We ran r2SCAN+rVV10 on ordered W0.5Mo0.5Se1.5Te0.5 in Pmn2_1, No. 31 (remark: doubtful) and found that its average electron effective mass is 0.46 m_0. We ran DFT-LDA on YScTa2O8 in P2, No. 3 and found that its average electron effective mass is 2.60 m_0.